First-principles data

crystal; space group; system; functional; remark; calculated E_gap [eV]; experiment
Y₂RuZnC; P4/mmm; -2% biaxial strain in the (100) plane; HSE06; -; 0.00; -
HfIrPd; Cmcm; -; PBEsol; -; 0.00; -
HgMg₄Se₂Te₃; R3m; +1.6% uniaxial strain along [11-20]; evGW0@r2SCAN; -; 1.80; -
Na₆AsPS₈; Pm; +1% uniaxial strain along [001]; PBE0; -; 4.16; -
Al₄B₃As₇; R3m; -; r²SCAN; -; 0.77; -
Fe₂PdMn₆; C2/m; +1.6% biaxial strain in the (001) plane, other dimensions held; PBEsol; "not the ground state; doubtful"; 0.00; -
Li; Im-3m; -; GW (G0W0 from PBE); -; 0.00; band gap 0 eV (bcc, a metal, no gap)
Au₂InSb; P2₁/m; P21/m order with 40% unlike pairs; PBEsol; -; 0.00; -
WMn₃Te₈; R-3m; -; PBEsol+DMFT; -; 0.00; -
Sc₆As₄TeS; C2/m; -1% uniaxial strain along [001]; HSE06; -; 0.00; -
LiAgAuTaTe4; P222; -; DD-PBE0; -; 1.63; -
Ta₅AgIn₄; P4/mmm; -; HSE06; -; 0.00; -
inverse Heusler Fe2CoSi; F-43m; +3% biaxial strain in the (001) plane, other dimensions held; r²SCAN; -; 0.00; -
V₅Cr₃; P4/mmm; +1% uniaxial strain along [110]; LDA; -; 0.00; -
RuAsSe; P2₁/c; on the lattice of FeAsSe; TASK; -; 0.95; -
TiIr2Al5; I4/mmm; -; WC; -; 0.00; -
chalcopyrite CdSiP₂; -; -1.6% uniaxial strain along [110]; evGW0@PBEsol; -; 1.96; unstrained CdSiP2 (I-42d): band gap 2.2 eV
InAlO₃; R3c; -1.5% biaxial strain in the (0001) plane; PBEsol; -; 2.55; -
Pb₄SbAsBr₂; I-4m2; -; rev-vdW-DF2; -; 0.00; -
LiAg₂PCl₆; R3; -; EV93; -; 3.14; -
Ti₃Co₅Al₂; P4/mmm; -1.2% biaxial strain in the (001) plane; PBEsol+DMFT; -; 0.00; -
LaY2O4I; P4/mmm; on the lattice of LaBi2O4I; GW (G0W0 from r2SCAN); -; 3.45; -
PbSi₄O₉; C2; -; HISS; -; 5.53; -
HfO₂; Pbcn; +0.75% uniaxial strain along [001]; PBEsol; -; 4.74; unstrained HfO2 (amorphous): band gap 5.7 eV (electron energy loss spectroscopy)